Calculated properties

C15 CaRh₂ by DFT-LDA → formation energy per atom -0.4 eV atom⁻¹
Zn-Al-Ga compound Zn₉AlGa₂ [P1̄] by DFT (r2SCAN) → formation energy per atom 0.1 eV atom⁻¹
V-Mn compound V₂Mn [I4/mmm] by hybrid DFT (HSE06) → formation energy per atom 0.2 eV atom⁻¹
niobium tin sulfide (NbSn₂S₆) [R3̄] by rVV10 → formation energy per atom -0.7 eV atom⁻¹
Zr-Pt-In compound ZrPt₂In [Fm3̄m] by DFT (r2SCAN) → formation energy per atom -0.9 eV atom⁻¹
Be₂Si₂PAs₃ [C2] by r2SCAN-L → formation energy per atom -0.3 eV atom⁻¹
cobalt tin antimonide (CoSnSb) [F4̄3m] by hybrid DFT (HSE06) → formation energy per atom 0.1 eV atom⁻¹
Ba-Ca-Cd compound BaCa₄Cd [P4/mmm] by DFT (r2SCAN) → formation energy per atom -0.1 eV atom⁻¹
Co₄As₂P₂SeS₃ [P1] by DFT-LDA (remark: doubtful: it includes the strain energy of another functional's geometry) → formation energy per atom -0.7 eV atom⁻¹
Ir2ZnGa [P4/mmm] by SevenNet-0 (machine-learned potential) → formation energy per atom -0.3 eV atom⁻¹
In₅B₂AsSb₆ [R3m] by hybrid DFT (HSE06) → formation energy per atom 0.1 eV atom⁻¹
zinc aluminum tin nitride (ZnAl₂SnN₄) [I4̄] by DFT-LDA (remark: doubtful: it includes the strain energy of another functional's geometry) → formation energy per atom -1.0 eV atom⁻¹
Ta-Al compound Ta₃Al₅ [Fmm2] by hybrid DFT (HSE06) → formation energy per atom -0.2 eV atom⁻¹
Al₂AsSb [P4̄m2] by DFT (PBEsol) → formation energy per atom -0.2 eV atom⁻¹
Al₇P₄Sb₃ [R3m] by BEEF-vdW → formation energy per atom -0.3 eV atom⁻¹
magnesium cadmium oxide (Mg₃CdO₄) [Cmmm] by DFT-LDA (remark: doubtful: it includes the strain energy of another functional's geometry) → formation energy per atom -2.5 eV atom⁻¹